TaScP2Cl2 (space group P2/m) | PBE+D3(BJ) | formation energy -0.78 eV per atom
Hg3S2Te (space group I-4m2) | WC | formation energy -0.23 eV per atom
Co3FeSi4 (space group R3) | TPSS (remark: doubtful: it includes the strain energy of another functional's geometry) | formation energy -0.64 eV per atom
WNb2Ge6 (space group C222) | r2SCAN (remark: doubtful: it includes the strain energy of another functional's geometry) | formation energy -0.17 eV per atom
CdAgYEr (space group F-43m) | PET-OMat-S (machine-learned potential) | formation energy -0.34 eV per atom
ScNbC2 (space group P4/mmm) | PBEsol | formation energy -0.65 eV per atom
V2ScN2Cl (space group P-6m2) | LDA (remark: doubtful: it includes the strain energy of another functional's geometry) | formation energy -1.40 eV per atom
ZnNa2SiSe4 (space group P-3m1) | PBE+D3(BJ) | formation energy -0.34 eV per atom
CdGeN2 (cadmium germanium nitride) (space group P-6m2) | rev-vdW-DF2 | formation energy 1.03 eV per atom
Pb2V2O7 (lead pyrovanadate) (space group Fd-3m) | PBE | formation energy -1.80 eV per atom; vs experiment: Pb2V2O7 (P21/c): formation enthalpy -509.9 kcal/mol (powder, 298.15 K, from the elements, solution calorimetry)
ordered SrZr0.5Ti0.5O3 (space group Fm-3m) | RPBE (remark: doubtful: it includes the strain energy of another functional's geometry) | formation energy -3.00 eV per atom
VNbTe4 (space group P-6m2) | MACE-MPA-0 (machine-learned potential) (remark: doubtful: it includes the strain energy of another functional's geometry) | formation energy -0.37 eV per atom